With transition-state theory on r2SCAN+rVV10, we obtain for the reaction [C8H17S]* + HfCl4 → Cl* + [C8H17S]HfCl3 at a full inhibitor layer of 1-octanethiol (bound by OctSH → C8H17S* + ½ H2; 5.7 per nm²), less one molecule per cell, on bare Ru(0001) (1.57 nm² cell, gas at 10 Pa) (remark: not checked against measurements; from a constrained structure, not a true saddle; the products lie above the transition state; the reference layer relaxed to a lower form; the top may be a constrained point on the way into the layer; with estimated vibrations) a log10 of net reaction events per site per second at 150 °C, disregarding competing reactions of -20.3, a log10 of net reaction events per site per second at 250 °C, disregarding competing reactions of -15.1 and a log10 of net reaction events per site per second at 350 °C, disregarding competing reactions of -11.6. With transition-state theory on rev-vdW-DF2//r2SCAN+rVV10, we obtain for the reaction EtI → C2H4I* + H* (by C-H scission, with the H going to the surface's N; EtI = iodoethane) on TiN (100), bare (1.16 nm² supercell, gas pressure 10 Pa) (remark: this method missed its lab check on sticking probabilities; a lower path may exist; with estimated vibrations) a log10(k/s⁻¹) from the adsorbed state at 250 °C of 2.7. Calculations on the reaction [C4H9S]* + MoO2Cl2 → Cl* + [C4H9S]MoO2Cl at a full inhibitor layer of butanethiol (bound by BuSH → C4H9S* + ½ H2; 6.1 per nm²), less one molecule per cell, on pristine W(110) (1.48 nm² supercell, gas pressure 10 Pa) with transition-state theory on rev-vdW-DF2//r2SCAN+rVV10 (remark: not checked against measurements; from a constrained structure, not a true saddle; the adsorbed precursor is ionized, so this holds only at about one per cell; the reference layer relaxed to a lower form; the top may be a constrained point on the way into the layer; with estimated vibrations) yield a log10(k/s⁻¹) from the adsorbed state at 400 °C of 6.5. Calculations on the reaction Si-H* + Ru(PhEt)(Et-chd) → Si-Ru(Et-chd)(PhEt·H)* (Ru(PhEt)(Et-chd) = (1-ethyl-1,4-cyclohexadiene)(ethylbenzene)ruthenium) on (101)-oriented α-cristobalite SiO$_2$ with surface Si–H species at an areal density of 4.9 nm⁻² (1.63 nm² surface unit cell) with r2SCAN+rVV10 (remark: this method missed its lab check on barriers; a lower path may exist) yield a reaction barrier from the adsorbed state of 1.44 eV, a transition-state level, with the zero of energy at the separated reactants of 0.81 eV and a largest barrier from a minimum on the path itself of 1.64 eV.